Calculations on cubic Ni2RuGe in Fm-3m with PET-OMat-S (machine-learned potential) yield an energy of formation of 0.09 eV per atom.
With TPSS, we obtain for 21R-silicon carbide (remark: doubtful: it includes the strain energy of another functional's geometry) an energy of formation of -0.37 eV per atom. In the lab, SiC (phase not stated) shows a formation enthalpy of -65.3 kJ/mol (298 K, marked uncertain).
Calculations on rhombohedral TaHfC2 in R-3m with TPSS (remark: doubtful: it includes the strain energy of another functional's geometry) yield an energy of formation of -0.96 eV per atom.
With SevenNet-l3i5 (machine-learned potential), we obtain for tetragonal InAlPSb in P-4m2 an energy of formation of -0.23 eV per atom.
With rev-vdW-DF2, we obtain for GeAs2CSe5 in P3m1 an energy of formation of 0.37 eV per atom.
With MACE-MPA-0 (machine-learned potential), we obtain for FeNi3B4 in Pm an energy of formation of -0.26 eV per atom.
With TPSS, we obtain for cubic SrRuO3 in Pm-3m an energy of formation of -1.81 eV per atom.
Calculations on tetragonal Pb2TiVO6 in P4/mmm with TPSS (remark: doubtful: it includes the strain energy of another functional's geometry) yield an energy of formation of -2.14 eV per atom.
With DFT-PBE, we obtain for monoclinic GaSc4InN6 in C2/m (remark: doubtful: it includes the strain energy of another functional's geometry) an energy of formation of -1.41 eV per atom.
Calculations on calcite-type ferrous carbonate with DFT-PBE (remark: doubtful: it includes the strain energy of another functional's geometry) yield an energy of formation of -1.19 eV per atom. Measurements on FeCO3 (R-3c) find a formation enthalpy of -740.6 kJ/mol (298 K).
Calculations on trigonal Hf4CNS2 in P-31m with vdW-DF (remark: doubtful: it includes the strain energy of another functional's geometry) yield an energy of formation of -1.54 eV per atom.
Calculations on trigonal WMoSe2Te2 in P3m1 with DFT (LDA) (remark: doubtful: it includes the strain energy of another functional's geometry) yield an energy of formation of -0.40 eV per atom.
With DFT-PBE, we obtain for CoPd in R-3m an energy of formation of 0.10 eV per atom.
Calculations on rhombohedral TaNbB2 in R-3m with vdW-DF-cx (remark: doubtful: it includes the strain energy of another functional's geometry) yield an energy of formation of -0.71 eV per atom.
With TPSS, we obtain for hexagonal ScBN2 in P-6m2 (remark: doubtful: it includes the strain energy of another functional's geometry) an energy of formation of 0.14 eV per atom.
Calculations on monoclinic Ti3Si3N8 in Pm with WC yield an energy of formation of -1.45 eV per atom.